Simulation summary

gas-phase protonolysis TS for IrF₆ + CH₃SH → Ir(CH₃S)F₅ + HF, quartet path, step 2 of 2 by ωB97X-D3(BJ) -> iridium–fluorine distance for the bond that the reaction cleaves 2.25 Å, Ir-F MBO (bond broken on reaction) 0.28, hydrogen–sulfur distance for the bond that the reaction cleaves 3.81 Å, H-S MBO (bond broken on reaction) 0.00, Ir-S bond distance (bond that forms during the reaction) 3.32 Å, MBO(Ir–S) for the bond formed during the reaction 0.21